DFT results

Calculations on amorphous Ge21Se47S20Te12 with r²SCAN+rVV10 (remark: a learned potential made the glass; its conductivities tend to be high) yield a Cahill-Watson-Pohl minimum thermal conductivity at T = 300 K of 0.25 W/(m K), a Cahill-Pohl lower limit to the thermal conductivity at high T of 0.26 W/(m K), a longitudinal sound velocity of 2.17 km/s and a transverse acoustic velocity of 1.18 km/s.
With r²SCAN+rVV10, we obtain for melt-quenched amorphous Si58N30H12 (at.%, density 2.165 g/cm³) (remark: a learned potential made the glass) a Cahill-Watson-Pohl minimum thermal conductivity at T = 300 K of 1.2 W/(m K), a Cahill-Pohl lower limit to the thermal conductivity at high T of 1.5 W/(m K), a longitudinal sound velocity of 7.50 km/s and a transverse acoustic velocity of 4.51 km/s.
With r²SCAN+rVV10, we obtain for melt-quenched amorphous (Ta2O5)0.77(Al2O3)0.23 (remark: a learned potential made the glass) a Cahill-Watson-Pohl minimum thermal conductivity at T = 300 K of 0.77 W/(m K), a Cahill-Pohl lower limit to the thermal conductivity at high T of 0.83 W/(m K), a longitudinal sound velocity of 4.05 km/s and a transverse acoustic velocity of 2.26 km/s.
Calculations on melt-quenched amorphous Hf0.89La0.11O1.803N0.095 with r²SCAN+rVV10 (remark: a learned potential made the glass) yield a Cahill-Watson-Pohl minimum thermal conductivity at T = 300 K of 0.89 W/(m K), a Cahill-Pohl lower limit to the thermal conductivity at high T of 0.98 W/(m K), a longitudinal sound velocity of 4.68 km/s and a transverse acoustic velocity of 2.45 km/s.
Calculations on melt-quenched amorphous (TiO2)0.667(GeO2)0.24(Nb2O5)0.093 with r²SCAN+rVV10 (remark: a learned potential made the glass) yield a Cahill-Watson-Pohl minimum thermal conductivity at T = 300 K of 1.0 W/(m K), a Cahill-Pohl lower limit to the thermal conductivity at high T of 1.2 W/(m K), a longitudinal sound velocity of 5.40 km/s and a transverse acoustic velocity of 2.89 km/s.
With r²SCAN+rVV10, we obtain for melt-quenched amorphous Ge11Sb10Te79 (remark: a learned potential made the glass; its conductivities tend to be high) a Cahill-Watson-Pohl minimum thermal conductivity at T = 300 K of 0.23 W/(m K), a Cahill-Pohl lower limit to the thermal conductivity at high T of 0.23 W/(m K), a longitudinal sound velocity of 2.19 km/s and a transverse acoustic velocity of 1.17 km/s.
With r²SCAN+rVV10, we obtain for melt-quenched amorphous Ge34Te24Se42 (remark: a learned potential made the glass; its conductivities tend to be high) a Cahill-Watson-Pohl minimum thermal conductivity at T = 300 K of 0.27 W/(m K), a Cahill-Pohl lower limit to the thermal conductivity at high T of 0.27 W/(m K), a longitudinal sound velocity of 2.30 km/s and a transverse acoustic velocity of 1.28 km/s.
With r²SCAN+rVV10, we obtain for melt-quenched amorphous Si73N27 (at.%, density 2.443 g/cm³) (remark: a learned potential made the glass) a Cahill-Watson-Pohl minimum thermal conductivity at T = 300 K of 1.2 W/(m K), a Cahill-Pohl lower limit to the thermal conductivity at high T of 1.5 W/(m K), a longitudinal sound velocity of 8.17 km/s and a transverse acoustic velocity of 4.81 km/s.